First-principles data

formula & space group & case & method & density of states within about 0.2 eV of the Fermi level [states/eV per atom] & mean Fermi velocity [10⁵ m/s] & Drude plasma energy (mean over directions) [eV] & Drude plasma energy (in the basal plane) [eV] & Drude plasma energy (along c) [eV] & resistivity times mean free path, ρλ (mean over directions) [10⁻¹⁶ Ω m²] \\
\hline
Pt2Cd & P-3m1 & on the lattice of Pt2Ag & DFT (r2SCAN) & 0.477 & 7.275 & 6.875 & 7.698 & 4.828 & 8.467 \\